{"formula": "Pd5 Si1", "sg": "Cmcm", "xc": "r2SCAN", "interband ε2 averaged over 800–2500 nm": 46}
{"formula": "Mo1 Nb1 Pt1 Rh1", "sg": "Pmmm", "xc": "r2SCAN", "interband ε2 averaged over 800–2500 nm": 36}
{"formula": "Al2 Pd8 Te1", "sg": "C2/m", "xc": "r2SCAN", "interband ε2 averaged over 800–2500 nm": 33}
{"formula": "Ge3 La2 Li2", "sg": "Cmcm", "xc": "r2SCAN", "interband ε2 averaged over 800–2500 nm": 17}
{"formula": "ScPd5Te", "sg": "P4/mmm", "xc": "r2SCAN", "interband ε2 averaged over 800–2500 nm": 37}
{"formula": "Co2 Sn1 Ti2", "sg": "R3̄m", "xc": "r2SCAN", "interband ε2 averaged over 800–2500 nm": 19}
{"formula": "Bi1 Pd1 Te1", "sg": "Pmn2₁", "xc": "r²SCAN+rVV10", "interband ε2 averaged over 800–2500 nm": 29}
{"formula": "Ag1 Sn1 Zr1", "sg": "Pnma", "xc": "r2SCAN", "interband ε2 averaged over 800–2500 nm": 28}